Computed values

[ωB97X-D3(BJ)] gaseous HOBr⁺, doublet, cation of: hypobromous acid: stockholder (Hirshfeld) charge on O = 0.01 e, stockholder (Hirshfeld) charge on H = 0.28 e, stockholder (Hirshfeld) charge on Br = 0.72 e, Hirshfeld Nα − Nβ for the O atom = 0.34, Hirshfeld Nα − Nβ for the H atom = 0.01, Hirshfeld Nα − Nβ for the Br atom = 0.66
[ωB97M-V/SMD//B3LYP-D4 with no outer waters] aqueous conversion of [CuI(H2O)3] (distorted tetrahedral, singlet) to [CuI(H2O)] (linear, singlet), balanced with H2O(l) (remark: not checked against measurements): standard Gibbs energy difference (products − reactants) at 25 °C = -9.9 kJ/mol
[B2GP-PLYP-D3(BJ)//ωB97X-D3(BJ)] the gas-phase ion-pair formation e⁻ + SiHBr2I → SiBr2I⁺ + H⁻ + e⁻ (remark: not checked against measurements): thermochemical reaction threshold ΔE(0 K) = 10.46 eV
[a mean-field microkinetic model on r2SCAN+rVV10//rev-vdW-DF2 (worse than guessing on published processes)] thermal ALD of Ni2Si on Ni-terminated δ-Ni2Si(100) (axes b < a < c) from Ni(EtCp)2, then SiH4, doses: 10 Pa for 2 s then 100 Pa for 10 s, with 5 s purges (remark: this model missed its lab check; growth from the precursor alone may be false; the model has no sink for the precursor's carbon, so any that stays limits growth; saturation is unsure, as dense layers rebuild the surface; no growth of Ni2Si, with solid C favoured; that may be false, as this functional puts deposition too far uphill): net growth per cycle (GPC) of Ni at 100 °C = 0.00 atoms/nm², net growth per cycle (GPC) of Si at 100 °C = 0.00 atoms/nm², net growth per cycle (GPC) of Ni at 400 °C = 0.00 atoms/nm², net growth per cycle (GPC) of Si at 400 °C = 0.00 atoms/nm²
[RPBE//r2SCAN+rVV10] pristine (100) surface of TiN, full inhibitor layer of ethanol (bound by EtOH → C2H5O* + ½ H2), 1.78 nm² slab cell, inhibitor loading 6.7 molecules/nm² (remark: r2SCAN+rVV10 missed its lab check on layers' densities and losses): mean reaction energy per molecule = -0.45 eV, ΔE_rxn for re-adsorbing the most weakly bound molecule = 0.21 eV
[PBEsol] molybdenum disilicide, (4 3 -1) facet, C11b structure, unreconstructed, vicinal to (110), third lowest-energy edge termination in PBEsol at midway chemical potentials, whose least coordinated atom is Mo with 5 neighbours, with 1 fewer Si atom per period than the crystal and its terraces would have (remark: not checked against measurements): surface energy γ (chemical potentials midway between the pure elements' limits) = 2.83 J/m²
[r2SCAN on r2SCAN+rVV10 geometries] am-HfO2 with a surface OH concentration of 6.7 per nm², C atom (bonded to 3 H and Si; one of 3 alike) of intact adsorbed SiMe3(OMe), coverage = 0.84/nm2 (remark: one small patch, and a learned potential made the glass): net Bader charge of the carbon atom in the ground state = -0.63 e, Q_Bader of C (final state, incl. core-hole charge) = -1.43 e, increase in the adsorbate's Bader electron population with the core hole (an overestimate of the charge transfer) = 0.09, difference between the highest and lowest initial-state C 1s shifts of like atoms = 0.36 eV
[harmonic transition-state theory on r2SCAN+rVV10//rev-vdW-DF2] Al(C2H5)2I(ads) → Al(C2H5)I(ads) + C2H5(ads) on Al3Ta(110) with Al termination (remark: the same calculation in rev-vdW-DF2 missed its lab check on barriers; no saddle was found on the path): log₁₀ of the forward rate constant kf (s⁻¹) at 200 °C = 10.6, log₁₀ of the forward rate constant kf (s⁻¹) at 300 °C = 11.3, log₁₀ of the forward rate constant kf (s⁻¹) at 400 °C = 11.8, 300 °C reverse rate constant per site at unit coverages, log10(k/s⁻¹) = 13.1, log10 of the reactive sticking probability at 300 °C = 0.0
[r2SCAN] Ir atom inserted into amorphous SiO2, q = 0 e, averaged over the simulation cells (remark: a learned potential made the glass): Ir Bader charge, transition-state configuration of migration = -0.04 e, transition-state total magnetic moment for migration = 1 μ_B, NN distance of Ir (migration transition state, TS) = 2.10 Å, strain energy of the glass at the transition state of migration = 1.94 eV
[ωB97M-V/SMD//B3LYP-D4] the second transition state in the aqueous oxidation of the Si-Si bond of Si(SiH3)2(OH)-SiH3 (a cluster model of silicon) by H2O2, 3 further explicit waters, etchant at 1 mol/L, multistep oxidation; at this point: Si-O forms, Si-Si breaks, O-O breaks and 3 H transfers: WBI of the Si–Si bond to the leaving group = 0.69, intrinsic atomic orbital partial charge on the central silicon atom = 0.75 e, charge of the departing Si atom in the intrinsic atomic orbital basis = 0.25 e
[LAK on r2SCAN geometries] amorphous In-Ga-Zn oxide (In:Ga:Zn = 4:1:1), In atom (neighbours O at 2.04, 2.05, 2.09, 2.13 and 2.21 Å; nearest metal Ga at 2.99 Å; 3.76 Å from the defect) at an O vacancy (charge +2; the missing O was bonded to 4 In; nearest metals In at 2.2 Å, In at 2.2 Å, In at 2.7 Å, In at 3.4 Å and In at 3.7 Å) (remark: such values missed their lab check, which had only other elements; a learned potential made the glass; includes a lasting rearrangement of the glass): C_Q (e²qQ/h) of ¹¹⁵In = 92 MHz, asymmetry parameter η of the electric field gradient tensor = 0.28
[r2SCAN+rVV10] SiO2 in the amorphous state, reaction Si-O + HF → Si-F + H-O of one molecule with one Si-O bond, product of attack on a representative 1.63 Å Si–O bond, attacked Si initially coordinated by 4 O, leaving O by 2 Si at 126° to that bond (remark: a learned potential made the glass): interatomic distance from the attacked Si center to the leaving-group O = 3.35 Å, Si···F separation of the attacked centre and the guest molecule's F = 1.61 Å, distance d(F–H) between the molecule's F and the H being transferred = 1.78 Å, O(leaving)–H(transferred) distance = 0.96 Å
[r2SCAN] low-density a-InGaZnO4 model with ρ = 5.53 g·cm⁻³, O atom (bonded to 1 Ga and 2 Zn; 3.80 Å from the defect) at interstitial H (charge -1; as a hydroxyl; nearest metals In at 2.5 Å, Ga at 2.5 Å, Ga at 2.6 Å, Zn at 2.6 Å and In at 3.1 Å) (remark: such values missed their lab check; a learned potential made the glass; metals trap two of the electrons, and in HSE06 such forms are almost never as stable as charge +1; includes a lasting rearrangement of the glass): ¹⁷O NMR quadrupolar coupling parameter C_Q = 5.39 MHz, asymmetry parameter η of the electric field gradient tensor = 0.27
[r2SCAN with spin–orbit coupling] Li2AgAl in F-43m (remark: not checked against measurements): areal ballistic conductance for transport normal to the (001) plane = 0.847 ×10¹⁵ S/m², areal ballistic conductance for transport normal to the (110) plane = 0.825 ×10¹⁵ S/m², areal ballistic conductance for transport normal to the (111) plane = 0.854 ×10¹⁵ S/m², ballistic conductance per area, mean over all planes = 0.842 ×10¹⁵ S/m²
[PBEsol (partly with r2SCAN force constants) + T-matrix and Boltzmann transport] indium phosphide, O_{P}, q = -1, defect density 1×10²⁰ cm⁻³, without phonon-carrier scattering (remark: the same calculation in r2SCAN missed its lab check on dopants that give free carriers; the defect's scattering is probably a little low; from a small supercell, whose images affect the defect strongly): average phonon-defect scattering rate at 0.5 THz = 0.12 ns⁻¹, average phonon-defect scattering rate at 1 THz = 3.4 ns⁻¹, average phonon-defect scattering rate at 1.5 THz = 49 ns⁻¹, average phonon-defect scattering rate at 2 THz = 56 ns⁻¹, average phonon-defect scattering rate at 3 THz = 1.9 ns⁻¹
[ωB97M-V/SMD//B3LYP-D4 with no outer waters] uncharged aqueous species [Sn(HO2)2(OH)2(H2O)2], octahedral, singlet, ligand bound by 2 O, protonated at O ×2; ligand, in any protonation state: peroxide: highest occupied molecular orbital (HOMO) energy = -9.855 eV, LUMO energy level (E_LUMO, potentially a diffuse state) = 0.275 eV, ΔG_solv (implicit solvent) = -164.3 kJ/mol, dipole moment = 9.81 D
[HSE06 on r2SCAN+rVV10 geometries] α-PbO2-phase TiO2 with 1 La on the Ti sublattice and 1 F on the O sublattice per 16-f.u. supercell, relaxed to zero stress, lowest-energy configuration sampled, SG P1 (remark: not checked against measurements; the α-PbO2-type cell is partly reconstructed; the α-PbO2-type cell's phonons weren't tested): calculated band gap Eg = 4.18 eV
[RPBE molecular dynamics] SiGe in F-43m, recoiling Ge atom, bonded to 4 Si, 144-atom cell at 0 K, kicked along [0.17 -1 0.01], 48° from pointing at a bonded neighbour, on a line that passes 1.6 Å from the Si atom 4.3 Å ahead (remark: not checked against measurements): Ed (any lasting lattice damage) = 15.0 eV
[r2SCAN] amorphous In-Zn oxide (In:Zn = 1:5), Zn atom (neighbours O at 1.96, 2.02, 2.07 and 2.29 Å; H at 1.72 Å; nearest metal Zn at 2.75 Å; 1.72 Å from the defect) at an O vacancy holding two H (charge +1; as two H on metals; the missing O was bonded to 4 Zn; nearest metals Zn at 1.8 Å, Zn at 1.9 Å, Zn at 2.3 Å, Zn at 2.4 Å and Zn at 3.1 Å) (remark: a learned potential made the glass; the structure isn't a minimum in HSE06; this form is never the stable one in HSE06): local s spin magnetization inside the PAW sphere = -0.008 electrons, p-orbital spin population in the atom's PAW sphere = -0.004 electrons, d-orbital spin population in the atom's PAW sphere = 0.072 electrons
[harmonic transition-state theory on r2SCAN+rVV10//rev-vdW-DF2] *CH3C(C)CHC(CH3)CHO + *O → *CH3C(C)CHC(CH3)CO + *OH on Ru(0001) (remark: the same calculation in rev-vdW-DF2 missed its lab check on barriers; a lower path, on which other bonds change too, may exist): log10 of the forward rate constant in s⁻¹ at 200 °C, per site at unit coverages = -3.2, log10 of the forward rate constant in s⁻¹ at 300 °C, per site at unit coverages = -0.3, log10 of the forward rate constant in s⁻¹ at 400 °C, per site at unit coverages = 1.7, 300 °C reverse rate constant per site at unit coverages, log10(k/s⁻¹) = -0.5
[HSE06] hexagonal lanthanum oxide, O_{i}, charge +1, spin 1/2, about Ci symmetry, nucleus: La with 7 O at 2.29 to 2.73 Å, 2.58 Å from the atom with the most spin, mean of 2 alike (remark: this charge is never the stable one; the isotropic part lacks core polarization): principal ¹³⁹La hyperfine coupling of smallest magnitude = -3.25 MHz, lanthanum-139 principal hyperfine constant A2 (second largest in magnitude) = -8.49 MHz, lanthanum-139 principal hyperfine constant Azz (largest in magnitude) = -8.93 MHz
[r2SCAN + T-matrix and Boltzmann transport] beta-gallium oxide, F_{i}, q = -1, defect density 1×10²⁰ cm⁻³, without phonon-carrier scattering (remark: this method missed its lab check on dopants that give free carriers; the defect's scattering is probably a little low): average phonon-defect scattering rate at 1.5 THz = 1.4 ns⁻¹, average phonon-defect scattering rate at 2 THz = 6.5 ns⁻¹, average phonon-defect scattering rate at 3 THz = 36 ns⁻¹, average phonon-defect scattering rate at 4 THz = 85 ns⁻¹, average phonon-defect scattering rate at 6 THz = 87 ns⁻¹
[ωB97M-V//ωB97X-D3(BJ)] the gas-phase dissociation RhF2Cl⁻ → RhF2⁻ + Cl (remark: not checked against measurements; a ground state's spin is unsure): dissociation energy D_0 = 3.19 eV
[r2SCAN-D4//ωB97X-D3(BJ)] gas-phase dissociative electron attachment e⁻ + MgMe(NH2) → MgMe⁻ + NH2 (remark: not checked against measurements): thermochemical reaction threshold ΔE(0 K) = 2.62 eV